Formula	Space group	Case	Functional	Remark	Result
W (wolfram)	Im-3m, #229	ordered alloy with hafnium at a site fraction x = 1/16 on the tungsten sublattice, neutral W15Hf cell of symmetry Pm-3m, in tension along [100], other stresses relaxed	r2SCAN	-	true stress in tension at 15% strain 31.5 GPa; true stress in tension at 17.5% strain 31.4 GPa; true stress in tension at 20% strain 29.5 GPa
aqueous cleavage of the Si-Ge bond of Si(OH)2-Ge on an edge of a ten-atom cage cut from silicon and capped with H, as on a (100) face, with Si elsewhere (a cluster model of SiGe) by F⁻	-	3 further explicit waters, etchant at 1 mol/L, associative path	B3LYP-D4/C-PCM	this method missed its lab check; ωB97M-V's barriers for Ge and SiGe are far above those from measured etch rates	rise in G at 25 °C evaluated between the same two points as the ωB97M-V barrier 50.7 kJ/mol
HfO2 (polar orthorhombic Pca2₁) doped with Ca on 6.25% of the cation sublattice and charge-balanced by vacancies on 3.12% of O sites	-	(001) film at 0% biaxial strain, one quasi-random Hf30Ca2O62 cell, lowest unconstrained path found for polarization reversal in 32 formula units	PBEsol	not checked against measurements; the path passes a structure below both polar states	transition-state energy for polarization switching, relative to the initial polar state 28.0 meV per formula unit
HCl* on CsCl-structured RuSi(110), Ru/Si-terminated, precovered with 7.2 Cl nm⁻²	-	0.97 nm² cell	optB88-vdW//rev-vdW-DF2	the same calculation in rev-vdW-DF2 missed its lab check on clean surfaces; an adsorbed state may be short-lived; it binds differently on the clean surface	coverage-induced change in adsorption energy from the clean surface (positive if weaker) -0.14 eV
Zn substituting for Cu at the Σ5 (310)[001] symmetric tilt grain boundary in fcc Cu	-	one Zn atom per 0.20 nm² of boundary, pulled along its normal at 0 K with the lateral lattice held, 40-site bicrystal 3.6 Å across at its narrowest with boundaries 12 Å apart, strain counted from the clean bicrystal's length, tension positive	r2SCAN	not fully relaxed	normal stress at 15.75% elongation 11.2 GPa; normal stress at 16.5% elongation 10.1 GPa; normal stress at 18% elongation 11.7 GPa
the reaction EtCpH* → (EtCp)* + H* on Al/Ru-terminated RuAl(110)	-	EtCpH: 1-ethylcyclopentadiene	rev-vdW-DF2	not checked against measurements	ΔrE for separately adsorbed species -0.39 eV
a single Ag adatom on Ta(100)	-	-	RPBE	the same calculation in r2SCAN+rVV10 missed its lab check on metal adatoms	atomic adsorption energy with respect to the isolated atom (negative means binding) -2.439 eV
amorphous Ga-Zn oxide (Ga:Zn = 1:5)	-	O atom (bonded to 1 Ga and 3 Zn; 2.83 Å from the defect) at an O vacancy holding one H (charge +1; as H on metal; the missing O was bonded to 1 Ga and 2 Zn; nearest metals Ga at 1.8 Å, Zn at 1.9 Å, Zn at 2.4 Å, Zn at 3.3 Å and Zn at 3.6 Å)	HSE06 on r2SCAN geometries	such values missed their lab check; a learned potential made the glass; the sign means little, as η is near 1	¹⁷O quadrupolar coupling constant C_Q -2.13 MHz